Computed values

With r2SCAN+D4, we obtain for Ba_Rb in RbCuC2 (space group P42/mmc, #131) (substitution level 1/8) a ΔE_sub of -0.9 eV. Calculations on Y_Ca in CaScNi2Al4 (space group Amm2, #38) (substitution level 1/4) with DFT-PBEsol yield a ΔE_sub of -0.8 eV. With BEEF-vdW, we obtain for Pb_Al in manganese aluminum (space group P4/mmm, #123) (substitution level 1/16) (remark: doubtful: it includes the strain energy of another functional's geometry) a ΔE_sub of 2.8 eV. With DFT (LDA), we obtain for Sb substituting for P (next to 4 N) in P4N6O (space group Pnnm) (1 in 16) (remark: doubtful: it includes the strain energy of another functional's geometry) a ΔE_sub of 4.6 eV. With AM05, we obtain for Cs substituting for K in K2HfTaO6 (space group Fm-3m) (1 in 8) (remark: doubtful: it includes the strain energy of another functional's geometry) a ΔE_sub of 1.1 eV. With DFT-HSE06, we obtain for Ga_Sn (site 1 of 3) in Sn3Sb4 (space group C2/m, #12) (substitution level 1/18) a ΔE_sub of -0.1 eV. Calculations on Mn_W in Ba2WO5 (space group Pnma, #62) (substitution level 1/4) with DFT-r2SCAN yield a ΔE_sub of 5.5 eV. Calculations on Sn substituting for Ga in TlSe-type InGaSe2 (space group I4/mcm) (1 in 8) with DFT-PBEsol yield a ΔE_sub of 1.1 eV. Calculations on Ag_Si (12-fold site) in C49 titanium disilicide (substitution level 1/20) with SevenNet-l3i5 (machine-learned potential) yield a ΔE_sub of 1.9 eV. With OFR2, we obtain for Cd_Ti in Ti3Pt (space group Pm-3n, #223) (substitution level 1/24) (remark: doubtful: it includes the strain energy of another functional's geometry) a ΔE_sub of 1.0 eV. Calculations on Zn substituting for Ni in CoNi2Sn4 (space group R-3m) (1 in 8) with SOGGA (remark: doubtful: it includes the strain energy of another functional's geometry) yield a ΔE_sub of 0.7 eV. With DFT-HSE06, we obtain for Se substituting for N in CrMo2CN2 (space group P-6m2) (1 in 8) (remark: doubtful: it includes the strain energy of another functional's geometry) a ΔE_sub of -1.2 eV. Calculations on Cl_C in tetragonal yttrium dicarbide (space group I4/mmm, #139) (substitution level 1/16) with WC (remark: doubtful: it includes the strain energy of another functional's geometry) yield a ΔE_sub of 1.3 eV. With DFT-PBEsol, we obtain for Te_Br in Cs2MoBr6 (space group Fm-3m, #225) (substitution level 1/24) a ΔE_sub of 1.7 eV. Calculations on Si_Al in Ni2AlO4 (space group I41/amd, #141) (substitution level 1/4) with BLYP (remark: doubtful: it includes the strain energy of another functional's geometry) yield a ΔE_sub of 0.6 eV. With MACE-MPA-0 (machine-learned potential), we obtain for Ni substituting for V in Ti2VCN2 (space group I4/mmm) (1 in 5) a ΔE_sub of 3.5 eV. Calculations on Au_Co in L10 CoPt (substitution level 1/16) with r2SCAN+rVV10 (remark: doubtful: it includes the strain energy of another functional's geometry) yield a ΔE_sub of 0.7 eV. With SG4, we obtain for Sn_Pb in Yb2Au2Pb (space group P4/mbm, #127) (substitution level 1/6) (remark: doubtful: it includes the strain energy of another functional's geometry) a ΔE_sub of -0.4 eV. With DFT-HSE06, we obtain for Pd_Pt in Zr3Pt2AuAl3 (space group P31m, #157) (substitution level 1/6) a ΔE_sub of 0.9 eV. Calculations on Br_Te in Cs2NaLiTe2 (space group P-4m2, #115) (substitution level 1/8) with DFT-r2SCAN yield a ΔE_sub of 0.7 eV. With BEEF-vdW, we obtain for Ni_Cu in Ti2Ta2Ru3Cu (space group R3m, #160) (substitution level 1/4) (remark: doubtful: it includes the strain energy of another functional's geometry) a ΔE_sub of -0.6 eV. Calculations on F_C in rhombohedral nickel carbide (substitution level 1/8) with r2SCAN+rVV10 yield a ΔE_sub of 0.4 eV. With DFT (LDA), we obtain for Ge_Al (next to 6 Al, 2 Nb, 2 Ti and 2 W) in TiNbWAl5 (space group P4/mmm, #123) (substitution level 1/20) (remark: doubtful: it includes the strain energy of another functional's geometry) a ΔE_sub of 0.4 eV. With DFT-HSE06, we obtain for Bi_Mg (site 1 of 2) in Mg3Pb5S8 (space group Amm2, #38) (substitution level 1/6) (remark: doubtful: it includes the strain energy of another functional's geometry) a ΔE_sub of 3.3 eV.